* LaF3(0001), ligand transfer F* + BCl3 → Cl* + BFCl2, which hands Cl to a top La atom (originally bonded to 9 F; already with 1 Cl in place of as many F), 1.33 nm² cell: r2SCAN+rVV10 zero-point correction to the adsorption energy before reaction 0.03 eV
* GaN(10-10), with one NH2 on each top Ga and one H on each top N, reaction N-GaMe2* + N → N-GaMe(CH2)* + NH (hydrogen abstraction by a radical; following N-H* + GaMe3 → N-GaMe2* + CH4; the grafted Ga is bonded to one N and one NH2 of the surface), 0.99 nm² cell: r2SCAN+rVV10 (remark: no other adsorption site was searched) zero-point correction to the adsorption energy before reaction 0.01 eV